Simulation summary

According to PBEsol, Mg₃BN₃ in P4/mmm, No. 123 (+1.6% biaxial strain in the (001) plane) (remark: doubtful: the gap is so narrow that the bands may be crossed or inverted) has a calculated E_gap of 0.04 eV.
According to LDA, HgSbOSe in C2 has a cell volume per atom of 20.0 Å³ per atom.
According to PBEsol, Cu₂HgGeTe₂SSe in Cm, No. 8 (-1.2% uniaxial strain along [001]) has a lowest ω_opt(Γ) (< 0 if imaginary) of 29.27 cm-1.
According to PBEsol, ScVO₄ in Cmcm, No. 63 has a VRH shear modulus G of 47.40 GPa, an E_VRH of 120.5 GPa, a Poisson's ratio (Voigt–Reuss–Hill average) of 0.271, a vL (polycrystal) of 6.634 km s⁻¹ and a polycrystalline transverse sound velocity of 3.719 km s⁻¹.
At the HSE06 level, LiCuGa2Se3S in P1 shows a cell volume per atom of 21.8 Å³ per atom.
At the PBEsol level, Cs2SrSnCl6 in Fm-3m shows a lowest ω_opt(Γ) (< 0 if imaginary) of -49.87 cm-1.
According to PBEsol, Cd₃Pt₄Ag in I4/mmm, No. 139 has a density of electronic states g(E) within roughly 0.2 eV on either side of the Fermi level of 0.299 states/eV per atom, a VRH shear modulus G of 55.61 GPa, an E_VRH of 150.8 GPa, an elastic stiffness c11 of 222.6 GPa, an elastic stiffness c12 of 146.8 GPa and an elastic stiffness c13 of 154.1 GPa.
According to SG4, Mg₂ScPt₃ in P4/mmm, No. 123 has a cell volume per atom of 16.0 Å³ per atom.
According to OFR2, LuHfZr₂ in Cmmm, No. 65 has a calculated E_gap of 0.00 eV.
At the PBEsol level, CuAu₇Ag₂ in C2, No. 5 shows an enthalpy of formation of -0.03 eV/atom.
According to rev-vdW-DF2, TiNb in I4/mmm has a density of electronic states g(E) within roughly 0.2 eV on either side of the Fermi level of 1.852 states/eV per atom.
At the r²SCAN level, Ra₂Zn₄AsP₃ in Amm2, No. 38 shows a volumetric mass density of 6.481 g/cm3, an avg. NN distance rNN of 2.680 Å, a lattice constant a of 5.763 Å, a b lattice parameter of 5.761 Å, a lattice parameter c of 13.60 Å and an average nearest-neighbor distance at the 8-coordinate Zn site of 2.689 Å.